We ran PBEsol on Li8SiGeO8 in Amm2 (+0.8% uniaxial strain along [010]) and found that its direction-averaged hole mass m$_h$ (harmonic mean) is 2.721 m_0, its E(ε) − E(0) is 0.180 meV per atom and its uniaxial stress (+ tensile, − compressive) is 1.147 GPa.

When cubic perovskite caesium calcium fluoride (+3% biaxial strain parallel to (001)) is calculated with PBEsol (remark: doubtful), the direction-averaged hole mass m$_h$ (harmonic mean) is 3.740 m_0.

We ran PBEsol on ScInO3 in R32 (+2% biaxial strain in the (0001) plane) and found that its direction-averaged hole mass m$_h$ (harmonic mean) is 2.645 m_0, its E(ε) − E(0) is 9.576 meV per atom and its mean biaxial stress (tension positive) is 6.439 GPa.

When wurtzite aluminium antimonide is calculated with optB88-vdW, the direction-averaged hole mass m$_h$ (harmonic mean) is 0.204 m_0. Measurements on AlSb (F-43m) find a hole mass of 0.4 m_e (mean value).

We ran PBEsol on gallium aluminum nitride (GaAlN$_2$) in P3m1, no. 156 and found that its direction-averaged hole mass m$_h$ (harmonic mean) is 0.662 m_0.

When hafnium tin oxide (HfSn$_3$O$_8$) in C222, no. 21 (-1.5% biaxial strain parallel to (001)) is calculated with mBJ (remark: doubtful), the direction-averaged hole mass m$_h$ (harmonic mean) is 3.032 m_0.

When barium lead zirconium oxide (BaPbZr$_2$O$_6$) in P4/mmm, no. 123 is calculated with r2SCAN+rVV10 (remark: doubtful), the direction-averaged hole mass m$_h$ (harmonic mean) is 1.530 m_0.

We ran PBEsol on HfO2 in Pca21 (at 2.5 GPa) and found that its direction-averaged hole mass m$_h$ (harmonic mean) is 1.940 m_0.

We ran LDA on lithium tantalum niobium oxide (Li$_2$TaNbO$_6$) in P4/m, no. 83 and found that its direction-averaged hole mass m$_h$ (harmonic mean) is 1.743 m_0.

We ran vdW-DF2 on calcium lanthanum sulphide (CaLa$_2$S$_4$) in I$\bar{4}$2d, no. 122 and found that its direction-averaged hole mass m$_h$ (harmonic mean) is 0.832 m_0.

When indium gallium sulfide (In$_3$GaS$_4$) in Cm, no. 8 is calculated with PBE+D3, the direction-averaged hole mass m$_h$ (harmonic mean) is 0.285 m_0.

When gallium aluminum phosphide (GaAl$_5$P$_6$) in P3m1, no. 156 (using the GaAl$_5$As$_6$ cell parameters) is calculated with PBE, the direction-averaged hole mass m$_h$ (harmonic mean) is 0.291 m_0.